DFT results

With r2SCAN, we obtain for triclinic Bi₈La₁₀O₂₇ (011̄) (space group No. 1) a surface energy σ of 0.39 J/m^2. With r2SCAN, we obtain for hexagonal Nd₅Ge₃N (112̄1) (space group No. 193) a surface energy σ of 1.13 J/m^2. Calculations on tetragonal NdPr₂Si₂ (310) (space group No. 127) with r2SCAN yield a surface energy σ of 1.08 J/m^2. With r2SCAN, we obtain for the (021) surface of CaY5Ag6 (space group Cmmm) a surface energy σ of 1.05 J/m^2. Calculations on the (010) surface of Sr3Ga2As4 (space group C2/c) with r2SCAN yield a surface energy σ of 0.53 J/m^2. With r2SCAN, we obtain for trigonal Sn₃Sr₉O₂ (112̄0) (space group No. 164) a surface energy σ of 0.57 J/m^2. With r2SCAN+rVV10, we obtain for orthorhombic NbSeOF₇ (101) (space group No. 62) a surface energy σ of 0.16 J/m^2. Calculations on orthorhombic Be₂MgTe₃ (110) (space group No. 36) with r2SCAN+rVV10 yield a surface energy σ of 0.45 J/m^2. With r2SCAN+rVV10, we obtain for monoclinic Hf₈ON₂ (111) (space group No. 12) a surface energy σ of 2.46 J/m^2. With r2SCAN, we obtain for monoclinic Zn₂Hg₃Cu₁₀Pb₅S₂₀ (201̄) (space group No. 5) a surface energy σ of 0.38 J/m^2. With r2SCAN+D4, we obtain for monoclinic Sb₃Se₄ (203̄) (space group No. 12) (remark: perhaps lowered by a distortion) a surface energy σ of 0.17 J/m^2. With r2SCAN, we obtain for the (10-10) surface of 2H-AuAlO2 (space group P63/mmc) a surface energy σ of 1.06 J/m^2. Calculations on trigonal Zn₂CaSb₂ (101̄1) (space group No. 164) with r2SCAN yield a surface energy σ of 0.35 J/m^2. Calculations on tetragonal GaMgAgTe₃ (103) (space group No. 122) with r2SCAN yield a surface energy σ of 0.35 J/m^2. Calculations on orthorhombic Hf₃LaN₅ (130) (space group No. 63) with r2SCAN yield a surface energy σ of 1.34 J/m^2. With r2SCAN, we obtain for tetragonal In₂MgS₄ (001) (space group No. 91) a surface energy σ of 0.56 J/m^2.